DFT results

## 4H-silicon carbide [P63mc], molybdenum incorporated on the silicon sublattice (Mo_Si), 4H polytype, quasi-cubic (k) Si site, charge +1, 1 unpaired electron, no free-carrier scattering, 1e20 defects/cm³, averaged over directions
PBEsol (partly with r2SCAN force constants) + T-matrix and Boltzmann transport results
remark: the same calculation in r2SCAN missed its lab check on dopants that give free carriers; leaves out scattering by the defect's spin or reorientation; rough, as its electronic state depends on the k-points; the force constants are rough; sensitive to a small gap between the defect's levels
lattice thermal conductivity at 300 K (with only the defect's mass change): 183 W/(m K)

## indium gallium zinc oxide (ZnInGaO4) [R3m], bromine incorporated on the oxygen sublattice (Br_O), ordered model, (1 Ga + 3 Zn)-coordinated O site, charge +1, no free-carrier scattering, 1e20 defects/cm³, averaged over directions
HSE06 (partly with r2SCAN force constants) + T-matrix and Boltzmann transport results
remark: the same calculation in r2SCAN missed its lab check on dopants that give free carriers; the defect's scattering is probably a little low; the real, disordered material conducts heat much less well
lattice thermal conductivity at 300 K (with only the defect's force-constant change): 20.5 W/(m K)